formula & case & method & remark & log10 of the binding constant at 25 °C \\
\hline
reaction [Co(C$_{3}$H$_{4}$N$_{2}$)(H$_{2}$O)$_{5}$]³⁺ + C$_{3}$H$_{4}$N$_{2}$ ⇌ [Co(C$_{3}$H$_{4}$N$_{2}$)$_{2}$(H$_{2}$O)$_{4}$]³⁺ + H$_{2}$O in aqueous solution & ligand, in any protonation state: imidazole & PBE0-D3(BJ)/SMD//B3LYP-D4 with 12 explicit outer waters & the same calculation in ωB97M-V/SMD missed its lab check; the method's mean absolute error on like measurements is 3.3 log units; a species may have a lower form & 3.0 \\